DFT results

We ran HSE06 hybrid DFT on gold replacing indium (Au_In) in cubic InP (space group F-43m, No. 216) (charge +1, spin 3/2, about Td symmetry, nucleus: In with 4 P at 2.56 to 2.57 Å, 8.33 Å from the atom with the most spin, mean of 12 alike) (remark: the ground state is unsure; the isotropic part lacks core polarization) and found that its smallest-magnitude principal component of the indium-115 hyperfine interaction is -0.64 MHz, its ¹¹⁵In A-tensor principal component (middle in magnitude) is -2.71 MHz and its A(¹¹⁵In) principal value (largest in magnitude) is -2.74 MHz.
We ran HSE06 hybrid DFT on bismuth replacing indium (Bi_In) in bixbyite In2O3 (space group Ia-3, No. 206) (charge +1, spin 1/2, on the In site with 6 O at a mean 2.19 Å, about C2 symmetry, nucleus: In with 6 O at 2.12 to 2.26 Å, 3.42 Å from the atom with the most spin, mean of 2 alike) (remark: the isotropic part lacks core polarization) and found that its smallest-magnitude principal component of the indium-115 hyperfine interaction is -13.3 MHz, its ¹¹⁵In A-tensor principal component (middle in magnitude) is -13.7 MHz and its A(¹¹⁵In) principal value (largest in magnitude) is -13.9 MHz.
We ran HSE06 hybrid DFT on In on Ga's site next to a vacancy of O in beta-Ga2O3 (space group C2/m) (charge +1, spin 1/2, on the Ga site with 4 O at a mean 1.84 Å and the O site with 3 Ga at a mean 1.91 Å, about Cs symmetry, nucleus: In with 3 O at 2.05 to 2.07 Å, part of the defect and with the most spin) (remark: this charge is never the stable one; the isotropic part lacks core polarization) and found that its smallest-magnitude principal component of the indium-115 hyperfine interaction is 4477 MHz, its ¹¹⁵In A-tensor principal component (middle in magnitude) is 4482 MHz and its A(¹¹⁵In) principal value (largest in magnitude) is 4839 MHz.
When the indium-indium pair (In_Sn–In_Sn) in cassiterite (SnO2) (charge +1, spin 3/2, about C1 symmetry, nucleus: In with 6 O at 2.06 to 2.29 Å, part of the defect, 2.22 Å from the atom with the most spin) is calculated with HSE06 hybrid DFT (remark: a lower, rearranged state exists; a state with opposed spins is lower; the ground state is unsure; the isotropic part lacks core polarization), the smallest-magnitude principal component of the indium-115 hyperfine interaction is -38.7 MHz, the ¹¹⁵In A-tensor principal component (middle in magnitude) is -39.4 MHz and the A(¹¹⁵In) principal value (largest in magnitude) is -41.0 MHz.